formula  space group  functional  calculated energy band gap [eV]
hexagonal Hf3Zr3NiSb2  P-62m, no. 189  DFT (r2SCAN)  0.00
triclinic Ni2Mn3V(PO4)6  P1, no. 1  hybrid DFT (HSE06)  2.19
monoclinic Na2Sc2PaSe6  C2/m, no. 12  r²SCAN+rVV10  0.35
VO(OH)  Pnma  hybrid DFT (HSE06)  2.43
cubic Mg6Ga2N  Fm-3m, no. 225  DFT (r2SCAN)  0.00
triclinic C16H14N2O3  P-1, no. 2  hybrid DFT (HSE06)  3.64
orthorhombic Te2SO7  Pmn21, no. 31  hybrid DFT (HSE06)  4.96
YbRhO3  Cmcm  hybrid DFT (HSE06)  2.93
MgIr5Al4  P4/mmm  DFT (r2SCAN)  0.00
tetragonal RbPdPSe4  I4/mcm, no. 140  r²SCAN+rVV10  1.34
orthorhombic SrSe2  Pnma, no. 62  hybrid DFT (HSE06)  0.93
rhombohedral Tl3Bi3PaS8  R-3m, no. 166  hybrid DFT (HSE06)  0.85
orthorhombic Y3AlGe3  Cmcm, no. 63  DFT (r2SCAN)  0.00
tetragonal Pt6GaBi  P4/mmm, no. 123  hybrid DFT (HSE06)  0.00
orthorhombic SrAuScS3  Pnma, no. 62  hybrid DFT (HSE06)  0.83
monoclinic Cu2Ge3Te4  C2/m, no. 12  hybrid DFT (HSE06)  0.67